First-principles data

cubic diamond (carbon), N_C-V_C, charge 0, spin 1/2, about Cs symmetry, nucleus: C with 4 C at 1.53 to 1.55 Å, 4.41 Å from the atom with the most spin by PBEsol on HSE06 geometries (remark: may be spin-contaminated) -> carbon-13 contact hyperfine coupling -13.4 MHz, dipolar part of the ¹³C hyperfine interaction, (A∥ − A_iso)/2 -2.33 MHz, net unpaired spin inside the atomic Voronoi polyhedron -0.019 electrons
4H-silicon carbide, As_Si-Si_C, 4H polytype, charge 0, spin 1/2, on the hexagonal site of C and the quasi-cubic site of Si, about Cs symmetry, nucleus: C with 3 Si at 1.87 to 1.88 Å and 1 As at 1.97 Å, 1.97 Å from the atom with the most spin, mean of 2 alike by r2SCAN on HSE06 geometries (remark: this charge is never the stable one; in a test radical the isotropic part was over 25% off the all-electron value) -> carbon-13 contact hyperfine coupling 81.9 MHz, dipolar part of the ¹³C hyperfine interaction, (A∥ − A_iso)/2 9.90 MHz